A15 Mo3Sn, Mo-site Ga, site fraction 1/24 by r²SCAN → substitution energy 1.12 eV
SrMg5In2 in Immm, Ge substituting for In, 1 in 6 by PET-OMat-S (machine-learned potential) → substitution energy -0.43 eV
Zr3Au2Al in Fd-3m, Cu substituting for Au, 1 in 8 by r²SCAN → substitution energy 0.68 eV
tetragonal TaMo2CrN2 in P4mm, N-site O (next to 4 Cr, 1 Mo and 1 Ta), site fraction 1/8 by r²SCAN → substitution energy -1.72 eV
trigonal Ni6BSi2 in P31m, Si-site Ga, site fraction 1/6 by HSE06 → substitution energy 0.88 eV
monoclinic Mg2Y3Au2AgIn in Cm, Au-site Pd, site fraction 1/6 by r2SCAN+SOC (remark: doubtful: it includes the strain energy of another functional's geometry) → substitution energy 0.28 eV
tetragonal MgHfN2 in I41/amd, Mg-site Au, site fraction 1/8 by TPSS (remark: doubtful: it includes the strain energy of another functional's geometry) → substitution energy 5.46 eV
Sr2CuO2Cl in R-3m, N substituting for O, 1 in 8 by HSE06 (remark: doubtful: it includes the strain energy of another functional's geometry) → substitution energy 5.10 eV